Computed values

a-InGaZnO (In:Ga:Zn = 3:1:1), O atom (neighbours Zn at 1.96 Å (which has 4 O), Zn at 2.03 Å (4 O), In at 2.22 Å (4 O), In at 2.23 Å (5 O); 2.38 Å from the defect) at interstitial H (charge -1; as H on metal; nearest metals In at 1.9 Å, In at 2.0 Å, In at 2.7 Å, Zn at 2.9 Å and In at 3.2 Å)
functional: r²SCAN
remark: not checked against measurements; a learned potential made the glass; usually not the lowest form at this charge; includes a lasting rearrangement of the glass; without the cell's charged background, about 0.2 eV higher per unit of positive charge; with the core hole its sign may differ
initial-state O 1s binding energy relative to the average for oxygen in the defect-free film: -0.06 eV
defect-induced initial-state shift in the O 1s binding energy of the same atom: -0.42 eV